formula & space group & theory & r2SCAN-calculated gap in the absence of spin-orbit effects [eV] \\
\hline
lithium gold selenide Li3AuSe2 & Ibam & r2SCAN & 2.48 \\
RhTe6Cl3 & R-3c & r2SCAN & 1.32 \\